Computed values

optB88-vdW//rev-vdW-DF2 gives the reaction SiH2Cl2* → SiHCl2* + H* on Si-terminated tetragonal WSi2(112) precovered with 14.5 O per nm² (1.24 nm² cell) (remark: the same calculation in rev-vdW-DF2 missed its lab check on clean surfaces' barriers; the layer has a lower arrangement that the search missed; the barrier may be too high, as the path starts above the reactants' lowest state; the surface itself rearranges; the layer rearranges into a higher form than its reference, and a lower one may exist; may include a further rebuilding of the surface) a transition-state energy relative to the gas-phase reactant of 2.20 eV and a coverage-induced shift of the transition-state energy from its clean-surface value, both relative to the gas phase of 2.32 eV. r²SCAN on r²SCAN+rVV10 geometries predicts that a surface W atom (bonded to O and 10 W, and to C of the adsorbate; 1.1 Å below the adsorbate-free surface's top heavy atom; one of 2 alike) beside reacted Mo(CO)6 (split into C5MoO5 (on O) and CO (on W)) on W(110) with one threefold-site O atom per two top-layer W atoms (2×1 periodicity) (adsorbed at an areal density of 0.88/nm²) (remark: other products may be lower) has a Bader atomic charge q(W) in the electronic ground state of 0.67 e, a Bader charge of W with the core hole (hole charge included) of 0.12 e and a spread of the W 4f7/2 initial-state shifts across like atoms (highest minus lowest) of 0.06 eV. harmonic transition-state theory on r²SCAN+rVV10//rev-vdW-DF2 gives the reaction AlH2I* → AlH2* + I* on Al/Cu-terminated θ-CuAl2(101) (remark: the same calculation in rev-vdW-DF2 missed its lab check on barriers; the saddle has no imaginary mode on a rigid slab) a log10(k$_{f}$/s⁻¹) at 200 °C of 13.0, a log10(k$_{f}$/s⁻¹) at 300 °C of 13.1, a log10(k$_{f}$/s⁻¹) at 400 °C of 13.1, a log10 of the site-normalized backward rate constant in s⁻¹ at unit coverages, 300 °C of 10.4 and a log10 of the reactive sticking coefficient at 300 °C of 0.0. PBE0-D3(BJ)//ωB97X-D3(BJ) predicts that the reactant complex of the gas-phase ligand exchange ScCl3 + GeH4 → ScHCl2 + GeH3Cl (singlet) (remark: not checked against measurements) has a relative enthalpy at 298 K (vs. separated reactants) of -41.6 kJ mol⁻¹. LC-ωPBE-D3(BJ)/SMD//B3LYP-D4 gives the conversion of NH$_{3}$ + Ta(O)(OH)$_{2}$(OTa(O)(OH)$_{2}$) to Ta(O)(OH)$_{2}$(NH$_{2}$) + Ta(O)(OH)$_{3}$ in water (undissociated species, c = 1 mol/L, pure H2O as implicit solvent only) (remark: checked against only a few measurements) a free energy of reaction ΔG$_{r}$ (T = 25 °C) of 58.9 kJ mol⁻¹. LAK on r²SCAN geometries gives a Zn atom (neighbours O at 2.03, 2.06, 2.19 and 2.50 Å; H at 1.57 Å; nearest metal Zn at 2.72 Å; 1.57 Å from the defect) at interstitial H (charge -1; as H on metal; nearest metals Zn at 1.6 Å, Ga at 2.9 Å, In at 3.0 Å, Zn at 3.0 Å and In at 3.5 Å) in amorphous indium gallium zinc oxide with an atomic ratio of In:Ga:Zn = 2:1:2 (remark: such values missed their lab check; a learned potential made the glass; usually not the lowest form at this charge) a ⁶⁷Zn quadrupolar coupling constant C_Q of -34.5 MHz and an EFG asymmetry parameter η of 0.69. LC-ωPBE-D3(BJ)/SMD//B3LYP-D4 predicts that Si-N bond breaking by aqueous N(CH$_{3}$)$_{4}$⁺/OH⁻ etchant in the Si nitride model cluster Si(NH$_{2}$)F$_{2}$-N(SiH$_{3}$)$_{2}$ (1 M pre-complexed etchant, +3 explicit H2O, associative route, alternative to the lowest route found) (remark: this method missed its lab check; ωB97M-V's Si-N barriers are far below those from measured etch rates) has a Gibbs energy of activation at 25 °C taken as the largest increase from the reactants or any preceding minimum of 65.2 kJ mol⁻¹. r2SCAN gives GaSb (F-43m) with Be on 6.25% of the Ga sites (1.1×10²¹ cm⁻³) (periodic array of neutral dopants, at the undoped r2SCAN+rVV10 lattice) (remark: the same calculation in HSE06 missed its lab check) a spin-orbit correction to the optical mass of the rigid-band host at equal hole concentration of 29 %. r2SCAN predicts that an O atom (bonded to 1 In and 3 Zn; 3.60 Å from the defect) at interstitial H (charge -1; as a hydroxyl; nearest metals Zn at 2.2 Å, Zn at 2.4 Å, Zn at 2.5 Å, In at 2.7 Å and In at 2.7 Å) in amorphous oxide of In and Zn in the atomic ratio 1:2 (remark: such values missed their lab check; a learned potential made the glass; metals trap two of the electrons, and in HSE06 such forms are almost never as stable as charge +1; includes a lasting rearrangement of the glass) has a NQCC C_Q for ¹⁷O of -1.79 MHz and an EFG asymmetry parameter η of 0.71. RPBE on r²SCAN+rVV10 geometries gives a shorted capacitor of polar (Pca21) HfO2 (001) between Ti-ended TiN(111) electrodes (8 cation planes thick, rock-salt TiN strained to fit the film, abrupt single-domain model, polarization counted from cubic fluorite, with 1/2 O removed and 1/2 F added for each outermost cation at its top interface, polarized away from the top interface) (remark: not checked against measurements) an electric field across the film thickness (negative when opposing the polarisation) of -0.1 MV/cm. HSE06 ΔSCF on r²SCAN+rVV10 geometries predicts that a W atom (in F3W; bonded to 3 F, and to 3 N of the surface) of the adsorbed product of the step WF5* → WF4* + F* (earlier: WF6 dissociates at its bond to F) on beta-Si$_{3}$N$_{4}$ (0001) (clean surface) (adsorbed at an areal density of 0.67/nm²) (remark: not checked against measurements; the surface is metastable, as it has a lower form; the product may have lower forms; less sure, as electrons probably drifted into a level that the hole pulls down; less sure for a transition metal in a compound) has a W 4f7/2 BE shift from W with 6 bonded F neighbors in WF$_{6}$ vapor of -5.12 eV. LC-ωPBE-D3(BJ)/SMD//B3LYP-D4 predicts that the aqueous cleavage of the Ge-O bond of Ge(GeH3)(OH)2-OGeH3 (a cluster model of germanium's native oxide) by H2O2 (keeping its O-O bond) (3 additional explicit water molecules, 1 M etchant, associative mechanism) (remark: this method missed its lab check) has a G(reactant complex) − G(separated reactants) at 25 °C of 20.6 kJ mol⁻¹, a relative Gibbs energy of intermediate 1 (adduct, 25 °C, separated reactants = 0) of 86.9 kJ mol⁻¹, a ΔG of the second intermediate vs. separated reactants (adduct, 25 °C) of 53.2 kJ mol⁻¹ and a ΔG of the product complex vs. separated reactants (25 °C) of 36.6 kJ mol⁻¹. r2SCAN gives a substrate-free layer, 0.39 nm thick, parallel to the (010) plane of Cu$_{3}$Al in Pmmn (with the a axis shorter than b, 3 atomic layers, both faces Al/Cu-terminated, 300 K, current along [100], by projection on atomic spheres) a G$_{layer}$/G$_{total}$ (ballistic, layer 1 from the top, Al/Cu) of 28.4 % and a fraction of the ballistic conductance carried by layer 2 from the top (Cu) of 43.3 %. HSE06 gives copper substituting for gallium near the interface of amorphous SiO$_{2}$ on amorphous InGaZnO$_{4}$ (a-InGaZnO$_{4}$ side of interface 1, d = 2.8 Å) (remark: one site in one model; one charge is only metastable; the glass itself may hold the carrier; includes a wider rearrangement of the stack) a trap energy E$_{T}$ − E$_{V}$ for the -1/-2 transition, with respect to the a-InGaZnO$_{4}$ valence band of 2.97 eV. RPBE//rev-vdW-DF2 gives (CH$_{3}$)$_{3}$CNH$_{2}$* → CH$_{3}$C(CH$_{2}$)(CH$_{3}$)NH$_{2}$* + H* on EtCp-precovered Rh(111) (1.9 EtCp/nm²) (A = 1.57 nm²) a forward activation barrier from the adsorbed reactant of 1.55 eV. LAK on r²SCAN geometries gives a Ga atom (bonded to 4 O; 2.52 Å from the defect) at an O vacancy holding one H (charge +1; as H on metal; the missing O was bonded to 2 Ga and 1 Zn; nearest metals Ga at 1.7 Å, Zn at 2.0 Å, Ga at 2.5 Å, Zn at 2.9 Å and Ga at 3.1 Å) in amorphous oxide of Ga and Zn in the atomic ratio 2:1 (remark: such values missed their lab check; a learned potential made the glass; includes a lasting rearrangement of the glass) a gallium-71 quadrupolar coupling C_Q of 25.0 MHz. LDA on r²SCAN+rVV10 geometries predicts that a zero-bias junction of FE Hf$_{0.5}$Zr$_{0.5}$O$_{2}$(001) (Pca2_1) with Ta-terminated TaN(111) on both sides (8 cation planes thick, ordered alloy, rock-salt TaN strained to fit the film, abrupt single-domain model, polarization counted from cubic fluorite, with 1/2 O removed and 1/2 N added for each outermost cation at its top interface, at the bottom electrode) (remark: the same calculation in r2SCAN+rVV10 missed its lab check; an electrode reconstructed; a band edge is near the Fermi level in r2SCAN+rVV10, so carriers may spill into the film; electrons in the film probably pin an interface's barrier; includes any change in the interface's bonding) has a Φ$_{n}$(P away from electrode) − Φ$_{n}$(P toward electrode) of -0.83 eV. CCSD(T)//ωB97X-D3(BJ) gives the gas-phase dissociative electron attachment e⁻ + Ti(iPr)Cl$_{3}$ → TiCl$_{3}$⁻ + iPr (remark: not checked against measurements; a large triples correction) a 0 K thermochemical threshold energy of 0.31 eV. HSE06 (relaxed in HSE06) + transition-state theory with r²SCAN prefactors predicts that interstitial H in amorphous In-Mg oxide (In:Mg = 5:1) (145-atom sample no. 4) (remark: a learned potential made the glass; the activation energy is too high, to judge by measurements on In-Ga-Zn oxides) has a log10 of the defect diffusion coefficient in cm²/s for charge state +1 at 100 °C of -13.9, a log10 of the defect diffusion coefficient in cm²/s for charge state +1 at 200 °C of -11.3, a log10 of the defect diffusion coefficient in cm²/s for charge state +1 at 300 °C of -9.6 and a log10 of the defect diffusion coefficient in cm²/s for charge state +1 at 400 °C of -8.4. HSE06 band edges on the r²SCAN+rVV10 line-up predicts that an m-phase (P21/c) HfO$_{2}$(001) capacitor with Rh(110) top and bottom electrodes shorted together (8 cation planes, film clamped to the polar phase's lattice, twofold axis a along the polar phase's long axis, fcc Rh strained to the film, abrupt single-domain model) (remark: this method missed its lab check) has an electron barrier height averaged over both interfaces of 2.12 eV and an E$_{F}$ − E$_{VBM}$ (mean of both interfaces) of 3.63 eV. r2SCAN gives HfO$_{2}$ with the monoclinic P21/c structure, Lu acceptors on 6.25% of the cation sublattice, O-site vacancies (1.56%) providing charge compensation (ε$_{xx}$ = ε$_{yy}$ = +2% referred to the polar phase's (001) plane, this phase's own lowest-energy orientation, one SQS realization, Hf$_{30}$Lu$_{2}$O$_{63}$) (remark: not checked against measurements) a ⟨ε^S⟩, static relative permittivity of 17.4, a static permittivity normal to the film at fixed strain, with its long axis in the film's plane and its twofold axis in the film's plane of 19.5, a mean electronic dielectric constant of 4.48, a smallest principal value of ε$_{r}$^S (static) of 14.8, an intermediate principal clamped static permittivity ε^S of 17.7 and a highest principal static k value at fixed strain of 19.6. r²SCAN+rVV10 with PBEsol's Born charges and ε∞ gives a MgO/ZnO superlattice (rock salt, (110) orientation) (1 + 1 cation monolayers per repeat, unstressed cell, P4/mmm, pseudocubic axes (a ≤ b), single domain, 0 K, clamped (fixed strain)) (remark: not checked against measurements; r2SCAN+rVV10 misses the rise in permittivity seen in real (Be,Mg)O films) a k value normal to the layers between fields of ±1 MV/cm of 15.0, a change in cross-plane polarization from 0 to 1 MV/cm of 1.24 μC/cm2 and a dielectric energy density under a field of 1 MV/cm applied normal to the layers of 0.62 J/cm³. r2SCAN predicts that a B interstitial in dititanium nitride in P4$_{2}$/mnm (p(B$_{2}$H$_{6}$) = p(H$_{2}$) = 1 bar, assuming no compound formation) (remark: not checked against measurements; beyond the dilute limit, so only a formal value) has a base-10 logarithm of the solid solubility of boron at 100 °C in atoms per matrix atom of -1.4, a base-10 logarithm of the solid solubility of boron at 400 °C in atoms per matrix atom of 1.7 and a base-10 logarithm of the solid solubility of boron at 800 °C in atoms per matrix atom of 3.4. PBEsol on HSE06 geometries gives a Zn–vacancy defect pair (Zn$_{\mathrm{Ga}}$–Va$_{\mathrm{N}}$) in gallium mononitride (charge +1, spin 1/2, about Cs symmetry, nucleus: Ga with 3 N at 1.90 Å, with the most spin, mean of 2 alike) (remark: this charge is never the stable one; the isotropic part lacks core polarization) an A$_{iso}$(⁶⁹Ga) of 171 MHz and a dipolar hyperfine coupling T(⁶⁹Ga) (A∥ = A$_{iso}$ + 2T) of 32.1 MHz.